Tl2BaP4O12 (I-4) | DFT (r2SCAN) | electrons per atom (filled shells, Tl 6s) 1.9 | band centre from the valence band top (filled shells, Tl 6s) -2.24 eV | electrons per atom (filled shells, Tl 6p) 0.5 | band centre from the valence band top (filled shells, Tl 6p) -3.03 eV | electrons per atom (filled shells, Ba 5p) 5.9 | band centre from the valence band top (filled shells, Ba 5p) -9.67 eV
RhSi<sub>4</sub>P<sub>4</sub> (P1, No. 1) | DFT (r2SCAN) | electrons per atom (filled shells, Rh 4d) 8.3 | band centre from the Fermi level (filled shells, Rh 4d) -4.34 eV | electrons per atom (filled shells, Si 3p) 2.5 | electrons per atom (filled shells, P 3p) 3.6 | band centre from the Fermi level (filled shells, P 3p) -5.58 eV
Sr2ScGeSe5 (Cmc21) | r2SCAN+rVV10 | electrons per atom (filled shells, Sc 3d) 1.6 | electrons per atom (filled shells, Ge 4s) 1.5 | band centre from the Fermi level (filled shells, Ge 4s) -9.29 eV | electrons per atom (filled shells, Ge 4p) 2.2 | electrons per atom (filled shells, Se 4p) 4.9 | band centre from the Fermi level (filled shells, Se 4p) -3.57 eV
In<sub>2</sub>IrBa<sub>8</sub> (C2/m, No. 12) | DFT (r2SCAN) | electrons per atom (filled shells, Ba 5p) 6.0 | band centre from the Fermi level (filled shells, Ba 5p) -14.35 eV | electrons per atom (filled shells, Ir 5d) 8.8 | band centre from the Fermi level (filled shells, Ir 5d) -1.81 eV | electrons per atom (filled shells, In 5s) 1.7 | band centre from the Fermi level (filled shells, In 5s) -4.81 eV
Sn<sub>4</sub>Cs<sub>3</sub>Br<sub>12</sub> (Im-3m, No. 229) | r2SCAN+rVV10 | electrons per atom (filled shells, Cs 5p) 6.0 | band centre from the Fermi level (filled shells, Cs 5p) -8.23 eV | electrons per atom (filled shells, Sn 5s) 1.8 | band centre from the Fermi level (filled shells, Sn 5s) -5.78 eV | electrons per atom (filled shells, Sn 5p) 1.6 | electrons per atom (filled shells, Br 4p) 5.4
Al<sub>4</sub>Fe<sub>9</sub>La<sub>6</sub>As (I4/mcm, No. 140) | DFT (r2SCAN) | electrons per atom (filled shells, La 5d) 2.3 | band centre from the Fermi level (filled shells, La 5d) -1.65 eV | electrons per atom (filled shells, La 4f) 0.1 | band centre from the Fermi level (filled shells, La 4f) -1.26 eV | electrons per atom (filled shells, Fe 3d) 6.7 | band centre from the Fermi level (filled shells, Fe 3d) -2.61 eV
BaPb5Te6 (C2/m) | r2SCAN+rVV10 | electrons per atom (filled shells, Ba 5p) 6.0 | band centre from the valence band top (filled shells, Ba 5p) -12.95 eV | electrons per atom (filled shells, Pb 6s) 2.0 | band centre from the valence band top (filled shells, Pb 6s) -7.30 eV | electrons per atom (filled shells, Pb 6p) 1.8 | electrons per atom (filled shells, Te 5s) 1.8
Al<sub>3</sub>CuMg<sub>2</sub> (P6<sub>3</sub>/mmc, No. 194) | DFT (r2SCAN) | electrons per atom (filled shells, Cu 3d) 9.7 | band centre from the Fermi level (filled shells, Cu 3d) -4.03 eV | electrons per atom (filled shells, Al 3p) 2.8 | band centre from the Fermi level (filled shells, Al 3p) -3.84 eV
TbHg3 (P63/mmc) | DFT (r2SCAN) | electrons per atom (filled shells, Tb 5d) 2.8 | band centre from the Fermi level (filled shells, Tb 5d) -2.41 eV | electrons per atom (filled shells, Hg 5d) 9.9 | band centre from the Fermi level (filled shells, Hg 5d) -7.71 eV
InRb<sub>4</sub>Ge<sub>3</sub>Br<sub>12</sub> (Im-3m, No. 229) | r2SCAN+rVV10 | electrons per atom (filled shells, Rb 4p) 6.0 | band centre from the Fermi level (filled shells, Rb 4p) -11.82 eV | electrons per atom (filled shells, In 5s) 1.3 | band centre from the Fermi level (filled shells, In 5s) -4.87 eV | electrons per atom (filled shells, In 5p) 1.4 | electrons per atom (filled shells, Ge 4s) 1.9
Al<sub>2</sub>MnAsO<sub>8</sub> (Cmmm, No. 65) | r2SCAN+U | electrons per atom (filled shells, As 4p) 1.2 | band centre from the Fermi level (filled shells, As 4p) -5.87 eV | electrons per atom (filled shells, O 2p) 5.0 | band centre from the Fermi level (filled shells, O 2p) -2.91 eV
Ga<sub>3</sub>Ag<sub>2</sub>Sc<sub>3</sub> (Cmcm, No. 63) | DFT (r2SCAN) | electrons per atom (filled shells, Ga 4p) 2.7 | band centre from the Fermi level (filled shells, Ga 4p) -2.46 eV
Ni<sub>2</sub>SrTeO<sub>6</sub> (R3, No. 146) | r2SCAN+U | electrons per atom (filled shells, Ni 3d) 8.2 | band centre from the valence band top (filled shells, Ni 3d) -2.60 eV | electrons per atom (filled shells, Te 5s) 0.7 | band centre from the valence band top (filled shells, Te 5s) -9.62 eV | electrons per atom (filled shells, Te 5p) 1.2 | band centre from the valence band top (filled shells, Te 5p) -5.53 eV
RuYSi<sub>3</sub> (I4mm, No. 107) | DFT (r2SCAN) | electrons per atom (filled shells, Y 4d) 2.1 | band centre from the Fermi level (filled shells, Y 4d) -2.97 eV | electrons per atom (filled shells, Ru 4d) 7.7 | band centre from the Fermi level (filled shells, Ru 4d) -2.96 eV | electrons per atom (filled shells, Si 3p) 2.7 | band centre from the Fermi level (filled shells, Si 3p) -3.92 eV
Pt4Cu3Ga2 (C2/m) | DFT (r2SCAN) | electrons per atom (filled shells, Pt 5d) 9.1 | band centre from the Fermi level (filled shells, Pt 5d) -3.49 eV | electrons per atom (filled shells, Cu 3d) 9.7 | band centre from the Fermi level (filled shells, Cu 3d) -2.67 eV | electrons per atom (filled shells, Ga 4s) 1.2 | band centre from the Fermi level (filled shells, Ga 4s) -7.68 eV
V<sub>4</sub>O<sub>7</sub>F<sub>5</sub> (P1, No. 1) | r2SCAN+U | electrons per atom (filled shells, V 3d) 2.8 | band centre from the valence band top (filled shells, V 3d) -4.57 eV | electrons per atom (filled shells, O 2p) 4.6 | band centre from the valence band top (filled shells, O 2p) -3.65 eV | electrons per atom (filled shells, F 2p) 5.6 | band centre from the valence band top (filled shells, F 2p) -4.51 eV